Simulation summary

Calculations on MnCoP2 (space group Pmc21) with DFT (r2SCAN) yield a manganese 3d occupation number per atom of 6.0, a manganese 3d band centre (filled states only, Fermi level at zero) of -2.74 eV, a cobalt 3d occupation number per atom of 8.0, a cobalt 3d band centre (filled states only, Fermi level at zero) of -2.61 eV, a phosphorus 3p occupation number per atom of 3.6 and a phosphorus 3p band centre (filled states only, Fermi level at zero) of -5.22 eV.

Calculations on CaY4Mg5 (space group P4/mmm) with DFT (r2SCAN) yield a mean Bader basin volume V_Bader of Ca of 17.9 Å³, a mean Bader basin volume V_Bader of Y of 24.2 Å³ and a mean Bader basin volume V_Bader of Mg of 33.9 Å³.